Crystal	Space group	Case	experiment	Method	Remark	Result
a-InGaZnO4 cooled at a rate of 3 × 10¹² K/s	-	O atom (bonded to 2 Ga and 2 Zn; 2.41 Å from the defect) at interstitial H (charge -1; as H on metal; nearest metals Ga at 1.6 Å, Zn at 2.0 Å, Zn at 2.4 Å, Ga at 3.1 Å and Zn at 3.1 Å)	-	LAK on r²SCAN geometries	such values missed their lab check; a learned potential made the glass; usually not the lowest form at this charge	¹⁷O C_Q 4.95 MHz
α-calcium	-	-	a = 5.582 Å (face-centered cubic, 298 K)	RPBE	-	a-axis lattice constant 5.621 Å
hexagonal tantalum disilicide(10-12)	P6422, No. 181	outer planes as cut: Si/Si2/Si/TaSi at depths of 0.0/0.5/0.9/1.3 Å	-	optB88-vdW//rev-vdW-DF2	not checked against measurements	surface energy γ (at mid-range chemical potentials) 2.01 J/m²
alpha-aluminium oxide	-	Gd_Al, direction-averaged, at a neutral defect density of 1e20 cm^-3	-	PBEsol (partly with r²SCAN force constants) + T-matrix and Boltzmann transport	the same calculation in r2SCAN missed its lab check; may not be converged in the phonon mesh	lattice thermal conductivity at room temperature with defect scattering from the mass difference only 26.6 W/(m·K); κ_L (300 K, defect IFC perturbation only) 28.4 W/(m·K)
As dangling bond backed by one As atom, one Ga atom and one In atom near the Al2O3 interface with the As-terminated (001) face of In0.5Ga0.5As	-	1.4 Å into the In0.5Ga0.5As from interface 2, the lower As-terminated (001) face of In0.5Ga0.5As against Al2O3, total charge +1, reaction: As-H + H in a bond of the channel → bare As + H2	-	r²SCAN	one path at one site in one model; the bonds that change differ from those named; more than one step, with one saddle converged; the reactants have a lower arrangement; not checked against measurements	forward reaction barrier 1.56 eV
Si–Si bond oxidation in Si(SiH3)F2-SiH3 (Si cluster model) by aqueous HO2⁻	-	extra explicit H2O: 3, etchant: 1 mol/L, reaction type: multistep oxidation	-	DLPNO-CCSD(T)/CBS//B3LYP-D4 plus ωB97M-V/SMD solvation	this method missed its lab check	overall free-energy barrier ΔG‡ (25 °C, largest climb from the reactants or any earlier minimum) 26.8 kJ/mol; log10 of the pseudo-first-order Eyring rate constant per bond in s⁻¹ at 25 °C and 1 mol/L etchant 8.1
appearance of Br⁺ from gaseous WClBr2 under electron impact (co-products: WClBr + 2 e⁻)	-	-	-	PBE0-D3(BJ)//ωB97X-D3(BJ)	not checked against measurements; a ground state's spin is unsure	thermochemical threshold at 0 K 15.57 eV
formation of Mo(NH)Br* and HBr* from Mo(NH)Br2* and H* on the (001) facet of β-Mo2N terminated by both molybdenum and nitrogen	-	-	-	harmonic transition-state theory on rev-vdW-DF2	this method missed its lab check on barriers; close to its periodic image, so may depend on the cell's size; probably too high; no saddle, and the path may rise further	common logarithm of the rate constant of the forward reaction in s⁻¹ per site, at 200 °C and unit coverages -8.5; common logarithm of the rate constant of the forward reaction in s⁻¹ per site, at 300 °C and unit coverages -4.4; common logarithm of the rate constant of the forward reaction in s⁻¹ per site, at 400 °C and unit coverages -1.5; log10 of the reverse reaction rate per site in s⁻¹ at unit coverages and 300 °C 8.3
amorphous In-Ga-Zn oxide (In:Ga:Zn = 3:1:2)	-	O atom (bonded to 1 In, 1 Ga and 2 Zn at 1.89 to 2.14 Å), defect-free, quenched sample 5	-	LAK on r²SCAN geometries	such values missed their lab check; a learned potential made the glass	¹⁷O C_Q 2.52 MHz
gas-phase reaction Zr(OMe)3(OiPr) → Zr(OH)(OMe)3 + propene	-	-	-	PBE0-D3(BJ)	not checked against measurements	single-step barrier height in enthalpy at 298 K 261.0 kJ/mol; single-step entropy of the transition state relative to the reactants at 298 K and 1 bar 3 J/(mol K)
Si28B24N54C8H10 model of amorphous SiBCN with 8 at.% hydrogen	-	reaction B-N + H2O → B-OH + H-N of one molecule with one B-N bond, average of 3 typical bonds	-	r²SCAN+rVV10	this method missed its lab check on reaction energies; the glass is a bond-switching model; this glass's gap and easiest reactions may be those of defects; many such bonds gave no path; at some sites the attacked bond doesn't fully break	energy of the product minus that of the free molecule plus the empty glass -0.39 eV
AlCl3 adsorbed on bare Cu(110)	-	coverage 0.93 per nm², intact	-	vdW-DF2	-	shortest bond from adsorbate Al to surface Cu 2.44 Å
Ni(EtCp) adsorbed on Ni-terminated δ-Ni2Si(100) (axes b < a < c)	-	-	-	rev-vdW-DF2	this method missed its lab check	formation energy (reference species: Ni(s), CH4(g), H2(g)) 5.09 eV
HCN on Si-terminated NbSi2(10-12)	-	-	-	r²SCAN+rVV10//rev-vdW-DF2	the same calculation in rev-vdW-DF2 missed its lab check on binding energies	harmonic-oscillator adsorption free energy at 10 Pa, 200 °C -1.00 eV; harmonic-oscillator adsorption free energy at 10 Pa, 300 °C -0.73 eV; harmonic-oscillator adsorption free energy at 10 Pa, 400 °C -0.46 eV
diamond cubic Si	Fd-3m	Te on Si's site next to a vacancy of Si, charge +1, spin 1/2, about Cs symmetry, nucleus: Si with 4 Si at 2.35 to 2.36 Å, 3.83 Å from the atom with the most spin, mean of 2 alike	-	PBEsol on HSE06 geometries	-	net unpaired spin inside the atomic Voronoi polyhedron 0.036 electrons
an extra Ru atom in amorphous AlN	-	charge +1, mean over cells' lowest sites	-	r²SCAN	this method missed its lab check; a learned potential made the glass	shortest interatomic distance from Ru 1.97 Å